First-principles data

GGA-PBEsol predicts that Cl atom adsorption on the (111) surface of Cu (space group Fm3̄m) (unreconstructed vicinal (332), close-packed B-type steps (triangular microfacet), terrace width 11.7 Å, one Cl per 7.6 Å of step length, Cl in an fcc site at the step, bound to 2 step-edge and 1 terrace Cu) (remark: not checked against measurements) has a ΔE vs. lowest-energy terrace site of -0.28 eV.
RPBE on rescaled PBEsol geometries predicts that H atom adsorption on the (111) surface of Pt (space group Fm3̄m) (surface: vicinal (332) (unreconstructed), step: B (close-packed, triangular microfacet), terrace width: 12.8 Å, coverage: 1 H/8.3 Å of step, site: hcp at step, coordination: 1 Pt_edge + 2 Pt_terrace) (remark: not checked against measurements; a single point with large forces left, so relaxing it would change the energy) has a ΔE vs. lowest-energy terrace site of 0.12 eV.
GGA-PBEsol gives C atom adsorption on the (0001) surface of Ru (space group P6₃/mmc) (hcp-hollow adsorption of C at the close-packed B ledge (triangular riser), binding to 1 Ru at its foot and 2 in the terrace, line density 1/(8.1 Å), unreconstructed (011̄9) vicinal face, terraces of mean width 10.5 Å bounded alternately by A and B ledges) (remark: not checked against measurements) a ΔE vs. lowest-energy terrace site of 0.29 eV.